DFT results

Crystal & Space group & Method & Remark & Energy of formation [eV per atom] \\
\hline
Pd$_8$Pt$_4$ScZr$_3$ & I4/mmm & DFT (r2SCAN) & - & -0.99 \\
CrPPt$_6$ & P4/mmm & optPBE-vdW & doubtful: it includes the strain energy of another functional's geometry & -0.01 \\
Cd$_5$MgTe$_7$Zn & R3m & optPBE-vdW & doubtful: it includes the strain energy of another functional's geometry & -0.50 \\
BiC$_3$LuN$_6$ & R3 & WC & doubtful: it includes the strain energy of another functional's geometry & -0.25 \\